First-principles data

Q: What does r2SCAN give for MgPd7As2 (space group I4/mmm)?
A: The density ρ is 9.49 g/cc, the decomposition energy (negative if stable) is 13 meV/atom, the cohesive energy is 4.08 eV per atom and the DOS at the Fermi level is 0.30 per eV per atom.

Q: What does HSE06 give for K2TiTeO6 (space group R3)?
A: The magnetization M is 0.00 Bohr magnetons per atom.

Q: What does r2SCAN+rVV10 give for LaNdTe3 (space group No. 62)?
A: The bulk modulus K is 54 GPa.

Task: estimate the r2SCAN result for a neutral titanium monovacancy in Ti3Ge2 (space group No. 127) (Ti-rich conditions).
Answer: formation energy 2.91 eV

Q: What does r2SCAN+rVV10 give for the (20-1) facet of Ga3SbTe3 (space group No. 8) (remark: may be polar)?
A: The specific surface energy is 0.51 J/m^2.

Q: What does r2SCAN give for SrBi2Ta2O9 (space group I4/mmm)?
A: The density ρ is 8.93 g/cc, the decomposition energy (negative if stable) is 21 meV/atom and the cohesive energy is 6.00 eV per atom.
When SrBi2Ta2O9 (Cmc21) is measured, the density is 8.801 g/cm³ (from XRD lattice parameters).

Task: estimate the HSE06 result for BeIn2Te4 (space group No. 82).
Answer: calculated minimum direct band gap 1.76 eV

Task: estimate the r2SCAN result for the (611) surface of Ti4As3 (space group I-43d).
Answer: specific surface energy 1.35 J/m^2